| crystal | space group | method | result |
|---|---|---|---|
| CuEr₃S₇Sn | P6₃ | r²SCAN | average Bader charge of Er 2.00 e; average Bader charge of Cu 0.38 e; average Bader charge of Sn 1.62 e; average Bader charge of S -1.14 e |
| MoNb₆Rh | Pm-3 | r²SCAN | average Bader charge of Nb 0.47 e; average Bader charge of Mo -1.05 e; average Bader charge of Rh -1.79 e |
| Pa2InSb3 | P-4m2 | r2SCAN+rVV10 | average Bader charge of Pa 1.51 e; average Bader charge of In -0.10 e; average Bader charge of Sb -0.97 e |
| NdAuAl | Pnma | r²SCAN | average Bader charge of Nd 1.51 e; average Bader charge of Au -2.52 e; average Bader charge of Al 1.01 e |
| CuGd₂NaS₄ | Cmcm | r²SCAN | average Bader charge of Na 0.89 e; average Bader charge of Gd 1.90 e; average Bader charge of Cu 0.43 e; average Bader charge of S -1.28 e |
| Ca5P3 | P63/mcm | r²SCAN | average Bader charge of Ca 1.35 e; average Bader charge of P -2.13 e |
| BiKSr | Pnma | r2SCAN+rVV10 | average Bader charge of K 0.73 e; average Bader charge of Sr 1.33 e; average Bader charge of Bi -2.06 e |
| Ag₂Ba₂CeS₅ | C2/m | r2SCAN+rVV10 | average Bader charge of Ag 0.34 e; average Bader charge of Ba 1.48 e; average Bader charge of Ce 1.93 e; average Bader charge of S -1.11 e |
| Na5Ca2Fe3(PO4)6 | P1 | r2SCAN+U | average Bader charge of Na 0.90 e; average Bader charge of Ca 1.65 e; average Bader charge of Fe 2.02 e; average Bader charge of P 3.87 e; average Bader charge of O -1.55 e |
| AsCrO₃ScSr₂ | P4/nmm | r²SCAN | average Bader charge of Sr 1.55 e; average Bader charge of Sc 2.00 e; average Bader charge of Cr 0.74 e; average Bader charge of As -1.47 e; average Bader charge of O -1.46 e |
| AtBa₈P₅ | I-4 | r2SCAN+rVV10 | average Bader charge of Ba 1.28 e; average Bader charge of P -1.88 e; average Bader charge of At -0.80 e |
| Fe₂MnSn₃ | Cmmm | r²SCAN | average Bader charge of Mn 0.31 e; average Bader charge of Fe -0.02 e; average Bader charge of Sn -0.09 e |